Q: What does r2SCAN+rVV10 give for an unsupported 3-cation-layer (011) slab cleaved from ferroelectric o-HfO2 (Pca21) (bulk P ∥ c, clean slab, +/− faces set by P as cut) (remark: not checked against measurements; the film left that phase as it relaxed, and what it became depends on the search)?
A: The excess energy per surface area (mean of both faces, relative to the crystal) is 1.831 J/m², the energy relative to the bulk monoclinic (P21/c) phase is 1459.2 meV per cation and the vacuum level at the polarization's positive face minus that at its negative face is -1.47 eV.

Q: What does r2SCAN+rVV10 give for a free-standing (111) film of 5 cation layers cut from polar orthorhombic (Pca21) ZrO2 (polar axis c, with 1 × (O added as a peroxide) on each face per 46 Å² cell) (remark: not checked against measurements; includes the effect of the field from its faces' net charge; it may have no barrier to the lower form; only metastable)?
A: The excess energy per surface area (mean of both faces, relative to the crystal and free O2 at 0 K) is 1.674 J/m², the energy relative to the bulk monoclinic (P21/c) phase and free O2 at 0 K is 512.7 meV per cation, the energy change from the bare film (per O added as a peroxide, taking up O2, negative if favorable) is 0.242 eV and the energy above the lowest structure found for this film is 36 meV per cation.

Q: What does PBEsol on r2SCAN+rVV10 geometries give for a free-standing Hf0.5Zr0.5O2 slab (parent phase: tetragonal P42/nmc, orientation: (110), cation layers: 7) (hkl relative to a 3.6 Å × 3.6 Å × 5.2 Å cell, alternating Hf and Zr cation planes, unpassivated) (remark: not checked against measurements; the film left that phase as it relaxed, and what it became depends on the search)?
A: The excess energy per surface area (mean of both faces, relative to the crystal) is 1.271 J/m², the energy relative to the bulk monoclinic (P21/c) phase is 403.9 meV per cation and the magnitude of the difference between its faces' vacuum levels is 0.09 eV.